Computed values

Compound & Functional & Remark & Segregation energy relative to the most stable site in bulk Ru (negative = favourable) [eV] \\
\hline
Co diffusion along the (11-24)[1-100] symmetric tilt grain boundary in hcp Ru & DFT-r2SCAN & this method missed its lab check & -0.41 \\